At the r2SCAN meta-GGA level, Ba3Sc2ZrS7O2 (C2/m) shows an average distance from O to its 2 nearest neighbors of 1.979 Å and an average distance from S to its 2 nearest neighbors of 2.585 Å.

According to DFT-LDA, In5P4Sb (I-4m2) (-3% biaxial strain in the (001) plane) has a volume per atom of 26 Å3/atom.

According to DFT (PBEsol), Ga$_2$MgAs$_2$O$_7$ (R32, #155) (remark: without LO-TO splitting) has a highest Γ-point phonon frequency of 907 cm^-1.

According to DFT (PBEsol), Sc2YN3 (Cmcm) has a minimum optical phonon frequency ω$_{min}$ at the Γ point (imaginary modes negative) of 129.6 cm^-1.

At the AM05 level, RhSrGe$_3$ (I4mm, #107) (pressure: 10 GPa) shows a computed bandgap of 0.0 eV.

According to DFT (PBEsol), SnTa (P2$_1$3, #198) has an incompressibility of 158 GPa.

At the DD-r2SCANH level, ordered Mg$_{0.5}$Hg$_{0.5}$Se (I$\bar{4}$2d, #122) (+2% uniaxial deformation along [001], cell otherwise fixed) shows a computed bandgap of 1.9 eV.

At the SevenNet-l3i5+D3(BJ) (machine-learned potential) level, InCu$_2$BSe$_4$ (I$\bar{4}$, #82) shows an incompressibility of 70 GPa.